Formula  System  Method  Remark  Core-level Hf 4f7/2 binding energy (from the vacuum level of the adsorbate-free surface, calibrated to one measured line) [eV]
a-HfO2 (6.7 OH/nm²)  surface Hf atom (bonded to 7 O, and to F of the adsorbate; 4.4 Å below the adsorbate-free surface's top heavy atom; one of 2 alike) beside reacted XeF2 (split into Xe (with no bond to the surface) and 2 × F (on Hf)), areal coverage of 0.84 per square nanometer  r²SCAN ΔSCF on r²SCAN+rVV10 geometries  its lab check passed, but had no case like this; one small patch, and a learned potential made the glass; its calibration, in a metal, may not carry over; other products may be lower; less sure for a transition metal in a compound  20.61